ZrMnCoP2 (I-4m2) by DFT-r2SCAN → PDOS(EF) of zirconium 4d orbitals per eV per atom of Zr 0.68, PDOS(EF) of manganese 3d orbitals per eV per atom of Mn 0.95, PDOS(EF) of cobalt 3d orbitals per eV per atom of Co 0.41, PDOS(EF) of phosphorus 3p orbitals per eV per atom of P 0.072
La2MgNiBi (P4/mmm) by r2SCAN+rVV10 → maximum ρλ over the transport axes 41.2 ×10⁻¹⁶ Ω m²